| Compound | Symmetry | System | Theory | Work function φ [eV] | expt. |
|---|---|---|---|---|---|
| BaAl4 intermetallic | No. 139 | (100) surface plane, 18.1 Å thick layer | DFT-PBE | 3.44 | - |
| SrMgScCd | - | (110) film, about 8 Å thick, with Ba for the outermost Sr | DFT (LDA) | 3.04 | - |
| GeSe | - | Cu substituting for Ge in a sheet, 1 in 16 | DFT-PBEsol | 4.70 | - |
| ruthenium(IV) oxide (RuO2) | No. 136 | (001) surface plane, 7.7 Å thick layer | DFT-PBEsol | 4.37 | RuO2 (P42/mnm): work function = 4.9 eV |